Calculated properties

Crystal	Space group	Case	Functional	out-of-plane strain normal to (0001) [%]
Ta2W3C2N3	P3m1	+0.5% biaxial strain in the (0001) plane	PBEsol	-0.206
ZnCoAsBr	R3m	+1.2% biaxial strain in the (0001) plane	PBEsol	-0.774
GeSi$_9$C$_2$	P3m1	+1.5% biaxial strain in the (0001) plane	PBE	-0.570
MgMn$_4$S$_6$ (magnesium manganese sulfide)	R$\bar{3}$	-2.4% biaxial strain in the (0001) plane	PBEsol	0.544
GaAl7N8	P3m1	-0.75% biaxial strain in the (0001) plane	PBE	0.391
Mo$_3$InSe$_3$ (molybdenum indium selenide)	P6$_3$/m	-1% biaxial strain in the (0001) plane	PBEsol	0.239
Cd$_2$SeTe	P3m1	-1.5% biaxial strain in the (0001) plane	PBE	1.167
Ru$_9$Rh intermetallic	P$\bar{6}$m2	-3% biaxial strain in the (0001) plane	r²SCAN	1.696
Nb4VN5	P-6m2	+2% biaxial strain in the (0001) plane	PBEsol	-0.675
CuPt-ordered AlInP$_2$	R3m	-2.4% biaxial strain in the (0001) plane	PBEsol	1.458
Si$_3$Ge$_2$Sn	P3m1	-0.5% biaxial strain in the (0001) plane	r²SCAN	0.203
YScGaN$_3$ (yttrium scandium gallium nitride)	P3m1	-2.4% biaxial strain in the (0001) plane	PBEsol	1.277